First-principles data

Task: estimate the r²SCAN-D4//ωB97X-D3(BJ) result for the gas-phase dissociative electron attachment e⁻ + ZrCl4(NHMe2) → ZrCl4⁻ + HNMe2 (remark: not checked against measurements).
Answer: thermodynamic threshold (T = 0 K) -0.48 eV

Q: What does ωB97M-V//ωB97X-D3(BJ) give for the dissociative attachment process e + Si(GeH₃)Cl₃ → Cl⁻ + Si(GeH₃)Cl₂ in the gas phase (remark: not checked against measurements)?
A: The thermodynamic threshold (T = 0 K) is 1.07 eV.